Computed values

Formula	Case	Method	Remark	Result
step HCOOH* + F* → HCOO* + HF* on Mo(321) with a preadsorbed F coverage of 10.8 nm⁻²	1.11 nm² cell	rev-vdW-DF2	this method missed its lab check on clean surfaces' barriers	barrier height from the separately adsorbed reactants 0.75 eV; reverse activation barrier from the separately adsorbed products 0.59 eV
surface reaction Ta(CH$_{3}$O)$_{5}$(NH)(ads) + H(ads) → Ta(CH$_{3}$O)$_{4}$(NH)(ads) + CH$_{3}$OH(ads) on N-terminated ε-TaN(10$\bar{1}$1)	-	rev-vdW-DF2	this method missed its lab check; a much lower path may exist; further bonds break past the saddle	barrier height from the separately adsorbed reactants 2.16 eV